First-principles data

Task: estimate the r²SCAN on r²SCAN+rVV10 geometries result for a free-standing (110) film of 6 cation layers cut from rutile (P42/mnm) SnO2 (2×1 cell, bare, doped with 2 Ga for Sn and 1 O vacancy per 43 Å² cell, dopants in the middle layers) (remark: not checked against measurements).
Answer: solution energy (taking up β-Ga2O3 and giving off rutile SnO2) 0.857 eV per Ga and vacuum-level step change abs(ΔE_vac(doped) − ΔE_vac(undoped)) 0.05 eV

Q: What does r²SCAN+rVV10 give for a t-Hf0.5Zr0.5O2 (101) slab in vacuum (P42/nmc, 6 cation layers) (hkl referred to a 3.6×3.6×5.2 Å cell, Hf/Zr alternating planes, clean surfaces, 2 Ga substituting Hf and 1 O vacancy per 45 Å², dopants in cation layer 2) (remark: not checked against measurements; the doped film is only metastable)?
A: The E_sol(Ga) per Ga, β-Ga2O3 absorbed, monoclinic HfO2 expelled is 0.545 eV per Ga and the change in vacuum-level offset upon doping (face nearer the dopants minus far face) is -0.80 eV.

Task: estimate the r²SCAN+rVV10 result for a freestanding (10-10)-oriented film of wurtzite ZnO (P63mc, 6 cation layers thick) (2×1 cell, bare, 1 Ga on Zn sites and 1 N on O sites per 34 Å² cell, dopants in the second cation layer) (remark: not checked against measurements).
Answer: solution energy (taking up β-Ga2O3 and NH3 and giving off wurtzite ZnO and H2O) 1.461 eV per Ga and change in vacuum-level offset upon doping (face nearer the dopants minus far face) -0.15 eV